First-principles data

DFT-r2SCAN gives CuScO [P-3] a V/N of 13.2 Å³/atom. diffusion Monte Carlo on cohesion (with LDA's fixed nodes) predicts that antiperovskite Mg3AsN [Pm-3m] has an atomisation energy per atom calculated with diffusion QMC of 3.28 eV atom⁻¹. DFT-HSE06 predicts that C14H8N2Se [P21] has a computed minimum direct band gap of 1.29 eV. r2SCAN+U gives Fe5O8 [Pmna] an elastic shear modulus of 56 GPa and an elastic modulus (E) of 150 GPa. r2SCAN+rVV10 predicts that HgBeSe2 [R3m] has a mass density of 6.79 g/cm3, an E_hull (compound itself excluded from the hull) of 132 meV atom⁻¹ and a cohesive energy (E_coh) of 2.97 eV atom⁻¹. DFT-HSE06 predicts that Ba4Mn2TaSbO11F [Cmc21] has a computed minimum direct band gap of 1.36 eV. r2SCAN+rVV10 gives MoAl2GaTe6 [C2] a ΔHf of -0.36 eV atom⁻¹. r2SCAN+rVV10 gives MoPNSe3 [Amm2] a ΔHf of -0.40 eV atom⁻¹. DFT-r2SCAN predicts that RuLaSiO5 [R-3m] has a mass density of 6.10 g/cm3, an E_hull (compound itself excluded from the hull) of 281 meV atom⁻¹, a cohesive energy (E_coh) of 6.09 eV atom⁻¹ and a DOS at EF of 0.18 per eV per atom. r2SCAN+U predicts that AlCoMgCu4Cs4F24 [P2/m] has a V/N of 15.2 Å³/atom. DFT-r2SCAN predicts that BeB2C2 [Pm] has a computed energy gap of 1.78 eV. DFT-r2SCAN predicts that Pt2CoMo [C2/m] (remark: the magnetic order is undecided) has a largest local moment of 2.14 μ_B, a μ_0M_s of 0.42 T, an absolute value of the spin polarization at EF of 17 % and a ferromagnetic stabilization energy relative to the lowest competing magnetic order of 0.0 meV per magnetic atom. DFT-r2SCAN predicts that SnCuV2 [P4/mmm] has a ΔHf of 0.05 eV atom⁻¹. DFT-r2SCAN gives Mn4AsPo3 [P-6m2] a magnetization μ_0M (r2SCAN) of 0.00 T. DFT-r2SCAN gives the (101) surface of K8Pb2O7(O2) [P1] (remark: may be polar) a surface energy per unit area of 0.45 J/m². DFT-r2SCAN gives Ca4SrSi2 [P21/m] (remark: the magnetic order is undecided) a largest local moment of 0.08 μ_B, a μ_0M_s of 0.02 T and an absolute value of the spin polarization at EF of 55 %. r2SCAN+U gives CrOHCl2 [Fddd] a V/N of 17.4 Å³/atom. r2SCAN+U+rVV10 gives Fe2SBr2 [Cmcm] a largest local moment of 3.45 μ_B, a μ_0M_s of 0.00 T and a ferromagnetic stabilization energy relative to the lowest competing magnetic order of -72 meV per magnetic atom. r2SCAN+U gives CrPtZnO3 [P3m1] a mass density of 8.74 g/cm3, an E_hull (compound itself excluded from the hull) of 96 meV atom⁻¹ and a DOS at EF of 0.07 per eV per atom. When Co2N (Pnnm) is measured, the density is 7.66 g/cm³ (X-ray density). DFT-r2SCAN predicts that Co2N [Pnnm] has a mass density of 7.97 g/cm3, a cohesive energy (E_coh) of 4.56 eV atom⁻¹ and a DOS at EF of 0.299 per eV per atom. r2SCAN+rVV10 predicts that Ge2Te [R-3m] has a net spin moment of 0.00 μB per atom. DFT-r2SCAN gives V8Ti [I4/mmm] a ΔHf of -0.01 eV atom⁻¹. r2SCAN+rVV10 gives ZnIn2SnSb4 [P-42c] a ΔHf of -0.14 eV atom⁻¹. r2SCAN+U gives NiTeO4 [P-421m] an elastic shear modulus of 87 GPa and an elastic modulus (E) of 225 GPa. DFT-r2SCAN predicts that LiNO3 [P6322] has a net spin moment of 0.00 μB per atom. r2SCAN+rVV10 gives Na7AgPd4Te7Se [Cm] a bulk modulus K of 33 GPa. DFT-r2SCAN predicts that Zr2Nb6Mn9Si2 [P-6m2] (no spin) has a mass density of 8.02 g/cm3, a cohesive energy (E_coh) of 4.71 eV atom⁻¹ and a DOS at EF of 1.22 per eV per atom. DFT-r2SCAN gives GaPdAg3O4 [C2/m] a net spin moment of 0.00 μB per atom. DFT-r2SCAN gives Ga2MoO6 [P63/mcm] a ΔHf of -1.85 eV atom⁻¹. DFT-r2SCAN predicts that Nb2V5MnSiB4 [I4cm] has a bulk modulus K of 252 GPa. r2SCAN+DMFT at 600 K with a fixed double counting, paramagnetic gives Ti2Co2NiCuZnIn [P4/nmm] (double counting: fixed, bands: r2scan, kelvin: 600) an Eg (DMFT, paramagnetic) of 0.0 eV, a largest persistent on-site moment along one axis in the paramagnetic DMFT solution of 0.38 μ_B and a highest DMFT-calculated instantaneous local moment along the quantization axis of 1.60 μ_B. diffusion Monte Carlo on cohesion (with LDA's fixed nodes) predicts that Ba(IO3)2 [P-3] has an atomisation energy per atom calculated with diffusion QMC of 3.38 eV atom⁻¹.